Calculations on KTaW2Te3 in P21/m with r²SCAN+rVV10 yield an atomic volume of 27 Å³/atom. Calculations on Bi10Se3 in R-3m with r²SCAN+D4 yield an atomic volume of 34 Å³/atom. Calculations on Ta2WS6 in P63/mcm with r2SCAN yield an atomic volume of 20 Å³/atom. With r2SCAN, we obtain for LaAlBr6 in Pnna an atomic volume of 42 Å³/atom. Calculations on LuAl(BO3)2 in R-3 with r2SCAN yield an atomic volume of 9 Å³/atom. With vdW-DF-cx, we obtain for Cs3TaP8 in I4/mcm an atomic volume of 32 Å³/atom. With r2SCAN, we obtain for NaBa2IrO6 in Fm-3m an atomic volume of 14 Å³/atom. With r²SCAN+rVV10, we obtain for AgCuGeS3 in Cc an atomic volume of 20 Å³/atom.